{"formula": "YSc4N5", "sg": "C2/m", "xc": "PET-OMat-S+D3(BJ) (machine-learned potential)", "Hill-averaged shear modulus GH [GPa]": 148.5, "Young's modulus (Voigt–Reuss–Hill average) [GPa]": 354.2}
{"formula": "Ni4Pt2GeSi5", "sg": "Pm", "xc": "SevenNet-0 (machine-learned potential)", "Hill-averaged shear modulus GH [GPa]": 20.90, "Young's modulus (Voigt–Reuss–Hill average) [GPa]": 59.94, "maximum zone-centre phonon frequency ω_max of the modelled cell [1/cm]": 385.2}
{"formula": "indium aluminum oxide InAlO3", "sg": "R3m", "xc": "MACE-MPA-0 (machine-learned potential)", "Hill-averaged shear modulus GH [GPa]": 83.61, "Young's modulus (Voigt–Reuss–Hill average) [GPa]": 216.9, "elastic stiffness c11 [GPa]": 273.8, "elastic stiffness c12 [GPa]": 142.8, "elastic stiffness c13 [GPa]": 116.7, "elastic stiffness c33 [GPa]": 305.5}
{"formula": "In4Se3S", "sg": "C2/m", "xc": "PET-OMAD-S+D3(BJ) (machine-learned potential)", "Hill-averaged shear modulus GH [GPa]": 17.24, "Young's modulus (Voigt–Reuss–Hill average) [GPa]": 44.45, "Poisson's ratio (Hill)": 0.289}
{"formula": "cadmium manganese selenide CdMnSe2", "sg": "R3m", "xc": "GGA-PBE", "Hill-averaged shear modulus GH [GPa]": 14.42, "Young's modulus (Voigt–Reuss–Hill average) [GPa]": 39.27, "elastic stiffness c11 [GPa]": 71.53, "elastic stiffness c12 [GPa]": 39.07, "elastic stiffness c13 [GPa]": 33.15, "elastic stiffness c33 [GPa]": 73.16}
{"formula": "NaLiCl2", "sg": "P4/mmm", "xc": "LDA", "Hill-averaged shear modulus GH [GPa]": 22.07, "Young's modulus (Voigt–Reuss–Hill average) [GPa]": 55.04, "E_mix (ref. LiCl and NaCl, both Fm-3m) [meV/atom]": 40.69, "Poisson's ratio (Hill)": 0.247, "longitudinal sound velocity vl (polycrystalline) [km/s]": 5.347, "polycrystalline transverse sound velocity [km/s]": 3.099}
{"formula": "magnesium cadmium zinc oxide MgCdZn2O4", "sg": "Amm2", "xc": "MACE-MPA-0 (machine-learned potential)", "Hill-averaged shear modulus GH [GPa]": 26.77, "Young's modulus (Voigt–Reuss–Hill average) [GPa]": 73.50, "maximum zone-centre phonon frequency ω_max of the modelled cell [1/cm]": 548.8, "E_mix (ref. MgZnO2 and CdZnO2, both Cmmm) [meV/atom]": 16.45, "Poisson's ratio (Hill)": 0.373, "longitudinal sound velocity vl (polycrystalline) [km/s]": 5.197}
{"formula": "In8TeSSe6", "sg": "Cm", "xc": "PET-OMAD-S+D3(BJ) (machine-learned potential)", "Hill-averaged shear modulus GH [GPa]": 16.81, "Young's modulus (Voigt–Reuss–Hill average) [GPa]": 43.33, "Poisson's ratio (Hill)": 0.289}
{"formula": "SiGe3N4O2", "sg": "P1", "xc": "GGA-PBEsol", "Hill-averaged shear modulus GH [GPa]": 67.02, "Young's modulus (Voigt–Reuss–Hill average) [GPa]": 160.3, "maximum zone-centre phonon frequency ω_max of the modelled cell [1/cm]": 974.2, "E_mix (ref. Si2N2O and Ge2N2O, both Cmc21) [meV/atom]": 1.592}
{"formula": "Nb2AsP", "sg": "Cm", "xc": "GGA-PBE", "remark": "doubtful", "Hill-averaged shear modulus GH [GPa]": 89.89, "Young's modulus (Voigt–Reuss–Hill average) [GPa]": 230.1, "Poisson's ratio (Hill)": 0.280, "longitudinal sound velocity vl (polycrystalline) [km/s]": 6.395, "polycrystalline transverse sound velocity [km/s]": 3.535, "elastic Debye temperature θD [K]": 457.5}
{"formula": "In2PAs", "sg": "R-3m", "xc": "PET-OMat-S (machine-learned potential)", "Hill-averaged shear modulus GH [GPa]": 27.82, "Young's modulus (Voigt–Reuss–Hill average) [GPa]": 72.23, "elastic stiffness c11 [GPa]": 96.58, "elastic stiffness c12 [GPa]": 37.56, "elastic stiffness c13 [GPa]": 45.17, "elastic stiffness c33 [GPa]": 87.62}
{"formula": "Mg8Si3Ge", "sg": "Pm-3m", "xc": "GGA-PBE", "Hill-averaged shear modulus GH [GPa]": 43.04, "Young's modulus (Voigt–Reuss–Hill average) [GPa]": 101.8, "maximum zone-centre phonon frequency ω_max of the modelled cell [1/cm]": 324.3, "E_mix (ref. Mg2Si and Mg2Ge, both Fm-3m) [meV/atom]": 0.14, "Poisson's ratio (Hill)": 0.183, "longitudinal sound velocity vl (polycrystalline) [km/s]": 7.013}
{"formula": "Ag-Al compound AgAl5", "sg": "P2/m", "xc": "EAM (force field)", "Hill-averaged shear modulus GH [GPa]": 27.09, "Young's modulus (Voigt–Reuss–Hill average) [GPa]": 73.92}
{"formula": "zinc titanium oxide ZnTiO3", "sg": "C2/m", "xc": "MACE-MPA-0+D3(BJ) (machine-learned potential)", "Hill-averaged shear modulus GH [GPa]": 69.80, "Young's modulus (Voigt–Reuss–Hill average) [GPa]": 176.2, "maximum zone-centre phonon frequency ω_max of the modelled cell [1/cm]": 747.1}
{"formula": "SnGeSi2O8", "sg": "Cmm2", "xc": "GGA-PBEsol", "Hill-averaged shear modulus GH [GPa]": 146.4, "Young's modulus (Voigt–Reuss–Hill average) [GPa]": 366.5, "Poisson's ratio (Hill)": 0.252}
{"formula": "NaYBi", "sg": "I4/mmm", "xc": "SevenNet-0 (machine-learned potential)", "Hill-averaged shear modulus GH [GPa]": 4.31, "Young's modulus (Voigt–Reuss–Hill average) [GPa]": 12.06, "elastic stiffness c11 [GPa]": 22.27, "elastic stiffness c12 [GPa]": 20.14, "elastic stiffness c13 [GPa]": 15.88, "elastic stiffness c33 [GPa]": 35.40}